Compound, System, Functional, Remark, Result
Ti at the Σ5 (210)[001] symmetric tilt grain boundary in fcc Rh, one solute atom per 0.81 nm², r²SCAN, not checked against measurements; the host has moments that may be an artifact, "ΔE_seg,FS from substitutional bulk Rh, minimum-energy site on either fracture surface, negative if bound -0.30 eV"
Si segregant at the N-terminated Rh(111)/TiN(111) coincidence interface, "one impurity atom per 1.00 nm², near-coincidence match of 16:13 surface cells, in-plane rotation 13.9°, misfit accommodated by straining TiN -0.4% and -0.4%", r²SCAN, "not checked against measurements; an idealized interface, with no sites tried inside the TiN; the host has moments that may be an artifact", "E_seg^FS, solute from a bulk substitutional site in Rh to the TiN fracture surface (negative = binding) -0.24 eV"